Computed values

crystal & case & theory & remark & E_seg vs. substitutional solute in bulk Au (E_seg < 0: segregation favored) [eV] \\
\hline
fcc Au Σ7 (321)[-111] symmetrical tilt boundary containing Tl & Au-site substitution, d = 2.6 Å from the GB plane, GB area per solute 0.95 nm² & r2SCAN & this method missed its lab check & -0.22 \\